[DFT (r2SCAN)] Cu6BiSbSe8 [Amm2, orthorhombic], (001) biaxial strain, ε = +2.4%: energy relative to the unstrained structure = 3.948 meV per atom, average in-plane stress (tensile positive) = 1.138 GPa
[SevenNet-l3i5 (machine-learned potential)] Ga2S2Te [I41md], -0.5% uniaxial strain along [100]: energy relative to the unstrained structure = 0.087 meV per atom, applied uniaxial stress (σ > 0 for tension) = -0.204 GPa
[MACE-MPA-0+D3(BJ) (machine-learned potential)] tetragonal β-bismuth trioxide, +0.5% uniaxial deformation along [110]: energy relative to the unstrained structure = 0.088 meV per atom, applied uniaxial stress (σ > 0 for tension) = 0.319 GPa
[PET-OMat-S+D3(BJ) (machine-learned potential)] CH4N2Se [Pmc2_1, orthorhombic], [100]–[001] shear strain: +5.4%: energy relative to the unstrained structure = 0.080 meV per atom, shear stress = -0.026 GPa
[r2SCAN+D3(BJ)] HfZrPdS6 [P1, triclinic], (010) biaxial strain, ε = -2%: energy relative to the unstrained structure = 9.088 meV per atom, average in-plane stress (tensile positive) = -3.587 GPa
[Stillinger-Weber (force field)] Cd3Zn5S6Te2 [P3m1, trigonal], (0001) biaxial strain, ε = -0.8%: energy relative to the unstrained structure = 1.750 meV per atom, average in-plane stress (tensile positive) = -1.497 GPa
[hybrid DFT (HSE06)] Mg6Pd2AlGa [Pmm2, orthorhombic], +1% uniaxial deformation along [010] (remark: doubtful): energy relative to the unstrained structure = 0.447 meV per atom
[DFT (PBEsol)] Fe7Co2 [P-3m1, trigonal], (0001) biaxial strain, ε = +1% (remark: doubtful): energy relative to the unstrained structure = 2.781 meV per atom
[DFT-LDA] SrPtF6 [Fm-3m, cubic], (001) biaxial strain, ε = +3%: energy relative to the unstrained structure = 17.04 meV per atom, average in-plane stress (tensile positive) = 4.309 GPa
[DFT (PBEsol)] Ag [Fm-3m], +0.75% biaxial strain in the (111) plane (remark: doubtful: the k-mesh, or the interpolation on it, may be too coarse): energy relative to the unstrained structure = 1.034 meV per atom, average in-plane stress (tensile positive) = 1.440 GPa
[SevenNet-0+D3(BJ) (machine-learned potential)] 1T-platinum disulphide [P-3m1, trigonal], [11-20]–[0001] shear strain: +6.75%: energy relative to the unstrained structure = 1.851 meV per atom, shear stress = 0.577 GPa
[DFT (r2SCAN)] barium chromate(VI) (BaCrO4) [I4_1/a, tetragonal], -0.5% uniaxial deformation along [100]: energy relative to the unstrained structure = 0.071 meV per atom, applied uniaxial stress (σ > 0 for tension) = -0.138 GPa
[SevenNet-0 (machine-learned potential)] Cu2GaFeO4 [P-6m2, hexagonal], [1-100]–[0001] shear strain: +1.5%: energy relative to the unstrained structure = 0.150 meV per atom, shear stress = 0.282 GPa
[DFT (r2SCAN)] antiperovskite Sr3SnO [Pm-3m], +3% shear strain between [110] and [001]: energy relative to the unstrained structure = 3.246 meV per atom, shear stress = 1.259 GPa
[DFT (r2SCAN)] BaAg2SiO3Se [Cmm2, orthorhombic], (100) biaxial strain, ε = +2%: energy relative to the unstrained structure = 3.721 meV per atom, average in-plane stress (tensile positive) = 1.615 GPa
[DFT (PBEsol)] In3AlN3As [Pm], -1.2% biaxial strain in the (100) plane: energy relative to the unstrained structure = 3.533 meV per atom, average in-plane stress (tensile positive) = -2.735 GPa
[hybrid DFT (HSE06)] TaRu2In [Fm-3m, cubic], [110]–[001] shear strain: +6.75%: energy relative to the unstrained structure = 32.61 meV per atom, shear stress = 9.861 GPa
[DFT (r2SCAN)] antimony(III) sulfide (Sb2S3), 2D slab, +1.6% uniaxial strain along the shortest lattice vector: energy relative to the unstrained structure = 1.314 meV per atom, σ2D (uniaxial, tensile positive) = 0.632 N/m
[DFT (PBEsol)] Hg4STe3 [P-43m, cubic], (001) biaxial strain, ε = +1.5%: energy relative to the unstrained structure = 1.471 meV per atom, average in-plane stress (tensile positive) = 0.536 GPa
[non-SCC DFTB (tight binding)] keatite (silicon(IV) oxide), -4.5% [110] uniaxial strain, lateral dimensions fixed: energy relative to the unstrained structure = 12.30 meV per atom, applied uniaxial stress (σ > 0 for tension) = -6.136 GPa
[SevenNet-0 (machine-learned potential)] chalcopyrite CGSe, (110) biaxial strain, ε = -0.8%: energy relative to the unstrained structure = 0.806 meV per atom, average in-plane stress (tensile positive) = -0.720 GPa
[DFT (PBEsol)] Cd6S2SeTe3 [P3m1, trigonal], +2% [0001] uniaxial strain, lateral dimensions fixed: energy relative to the unstrained structure = 2.415 meV per atom, applied uniaxial stress (σ > 0 for tension) = 1.493 GPa
[PET-MAD-S 1.6 (machine-learned potential)] Cu7PtAu [Imm2, orthorhombic], (100) biaxial strain, ε = +2.4%: energy relative to the unstrained structure = 10.63 meV per atom, average in-plane stress (tensile positive) = 5.522 GPa
[SOGGA11] Ca6SnSiO2 [P4/mmm], -2.4% biaxial strain in the (110) plane: energy relative to the unstrained structure = 10.80 meV per atom, average in-plane stress (tensile positive) = -2.917 GPa